First-principles data

compound; system; theory; remark; E_ads for reactive adsorption from the gas phase (negative if exothermic) [eV]
SiMe4 adsorbed on chlorinated rutile TiO2(110), with 2.6 terminal Cl and 2.6 bridging Cl per nm²; coverage 0.87 per nm², reacted: split into SiC2H6 (on Cl and O) and C2H6 (unbound), 2 Si-C bonds opened and 1 C-C bond formed; r²SCAN+rVV10; "not checked against measurements; depends on the slab's thickness; other products may be lower"; -1.21